Computed values

r2SCAN+rVV10 run on rhombohedral Bi4Se3(0001) on an ilmenite-type CaSnO3(0001) substrate finished: shortest distance across = 3.08 Å, interface dipole = 0.935 eV
r2SCAN+rVV10 with HSE06 band edges run on monoclinic HgCdO2(100) grown on trigonal SnSe2(0001) finished: valence offset (film less substrate) = 0.00944 eV, conduction offset (film less substrate) = 0.591 eV